Computed values

We ran harmonic transition-state theory on optB88-vdW//rev-vdW-DF2 on the elementary step MoF5* + B* → MoF4* + BF* on Mo(110) (remark: the same calculation in rev-vdW-DF2 missed its lab check on barriers; a lower path, on which other bonds change too, may exist) and found that its 200 °C forward rate constant per site at unit coverages, log10(k/s⁻¹) is 1.2, its 300 °C forward rate constant per site at unit coverages, log10(k/s⁻¹) is 3.3, its 400 °C forward rate constant per site at unit coverages, log10(k/s⁻¹) is 4.8 and its base-10 logarithm of the per-site reverse rate constant in s⁻¹ at 300 °C and unit coverages is -5.9. We ran harmonic transition-state theory on optB88-vdW//rev-vdW-DF2 on the reaction Ta(CO)* → Ta* + CO* on Al-terminated Al3Ta(110) (remark: the same calculation in rev-vdW-DF2 missed its lab check on barriers) and found that its 200 °C forward rate constant, log10(k/s⁻¹) is -3.0, its 300 °C forward rate constant, log10(k/s⁻¹) is 0.0, its 400 °C forward rate constant, log10(k/s⁻¹) is 2.1 and its base-10 logarithm of the per-site reverse rate constant in s⁻¹ at 300 °C and unit coverages is 10.3. When the formation of 2 CHC* from adsorbed CHCCCH on the Si-terminated (011) facet of IrSi (axis lengths c > a > b) is calculated with harmonic transition-state theory on r2SCAN+rVV10//rev-vdW-DF2 (remark: the same calculation in rev-vdW-DF2 missed its lab check on barriers; the barrier may be too low, as DFT didn't follow the whole path), the 200 °C forward rate constant, log10(k/s⁻¹) is -5.2, the 300 °C forward rate constant, log10(k/s⁻¹) is -1.8, the 400 °C forward rate constant, log10(k/s⁻¹) is 0.5, the base-10 logarithm of the per-site reverse rate constant in s⁻¹ at 300 °C and unit coverages is 1.1 and the log10 of the reactive uptake coefficient per gas-surface collision at T = 300 °C is 0.0. We ran harmonic transition-state theory on rev-vdW-DF2 on the AlI4* → AlI3* + I* step on the Al-terminated γ-TiAl(110) slab (remark: this method missed its lab check on barriers; a reactant or product has no intact minimum) and found that its 200 °C forward rate constant, log10(k/s⁻¹) is 11.8, its 300 °C forward rate constant, log10(k/s⁻¹) is 11.8 and its 400 °C forward rate constant, log10(k/s⁻¹) is 11.9. When the reaction Ru(tmm)(CO)3* + O* → Ru(tmm)(CO)2* + CO2* on Ru(0001) precovered with 5.0 O per nm² (1.59 nm² cell, tmm: trimethylenemethane) is calculated with harmonic transition-state theory on rev-vdW-DF2 (remark: this method missed its lab check on clean surfaces' barriers; may be too fast, as any rise to the separated fragments isn't counted), the 200 °C forward rate constant per site at unit coverages, log10(k/s⁻¹) is -1.7, the 300 °C forward rate constant per site at unit coverages, log10(k/s⁻¹) is 0.8 and the 400 °C forward rate constant per site at unit coverages, log10(k/s⁻¹) is 2.6. When the dissociation of adsorbed CO2 into adsorbed CO and O on W(110) is calculated with harmonic transition-state theory on optB88-vdW//rev-vdW-DF2 (remark: the same calculation in rev-vdW-DF2 missed its lab check on barriers), the 200 °C forward rate constant, log10(k/s⁻¹) is 11.9, the 300 °C forward rate constant, log10(k/s⁻¹) is 12.2, the 400 °C forward rate constant, log10(k/s⁻¹) is 12.3, the base-10 logarithm of the per-site reverse rate constant in s⁻¹ at 300 °C and unit coverages is -2.1 and the log10 of the reactive uptake coefficient per gas-surface collision at T = 300 °C is 0.0. When Al(CH3)3Cl(ads) → Al(CH3)2Cl(ads) + CH3(ads) on Al-terminated theta-CuAl2(001) is calculated with harmonic transition-state theory on rev-vdW-DF2 (remark: this method missed its lab check on barriers; the saddle has no imaginary mode on a rigid slab; an earlier saddle may be higher), the 200 °C forward rate constant, log10(k/s⁻¹) is 9.2, the 300 °C forward rate constant, log10(k/s⁻¹) is 9.7, the 400 °C forward rate constant, log10(k/s⁻¹) is 10.1 and the base-10 logarithm of the per-site reverse rate constant in s⁻¹ at 300 °C and unit coverages is 4.6. When the dissociation of adsorbed CCHCHCCHC(C)O into adsorbed CCHCHCCHCC and O on Rh(211) is calculated with harmonic transition-state theory on RPBE//rev-vdW-DF2, the 200 °C forward rate constant, log10(k/s⁻¹) is 2.6, the 300 °C forward rate constant, log10(k/s⁻¹) is 4.5, the 400 °C forward rate constant, log10(k/s⁻¹) is 5.8 and the base-10 logarithm of the per-site reverse rate constant in s⁻¹ at 300 °C and unit coverages is 1.7.